Computed values

r2SCAN gives the NbVC (11-20) surface (space group #156) (slab thickness = 6.0 Å) a mean distance to the nearest neighbour of 2.015 Å, a distance between the film's outermost nuclei of 4.538 Å and a shortest distance between two atoms of 1.935 Å.
PBEsol gives a film, in (101) orientation, of TiO2 (about 10 Å thick, with selenium in place of the outermost oxygen) a mean distance to the nearest neighbour of 1.934 Å, a height between the outermost atoms of 10.50 Å and a distance from a replaced site to the nearest atom of the rest of the film of 2.399 Å.
PBEsol gives Sc3B5As7P (space group #6) a density of states within about 0.4 eV of the Fermi level of 0.279 states/eV per atom and an energy of mixing from Sc3B5As8 and Sc3B5P8 in the Pm structure of 8.240 meV/atom.
HSE06@PBE predicts that the (11-20) surface of AlBNP (space group P3m1) (9.5 Å film) has an ionization potential of 5.48 eV.
PBE0+D3(BJ)-ATM gives a neutral V_O center (next to 3 Al and 1 Cu) in AlCu2InO4 (space group #164) (calculated in a cell of 32 atoms) a theoretical widest gap near the Fermi level of 2.188 eV and a theoretical gap between filled and empty levels of 2.188 eV.
RPBE gives the Li2LuCl5 (100) surface (space group #87) (slab thickness = 12.1 Å) an electron affinity of 3.74 eV.
r2SCAN gives the Hg2ZnTe3 (010) surface (space group #44) (slab thickness = 13.3 Å) a theoretical smallest direct gap of 0.923 eV.
PBE predicts that the (11-20) surface of IrAuIn4 (space group R-3m) (6.9 Å film) has a surface energy of 0.73 J/m2.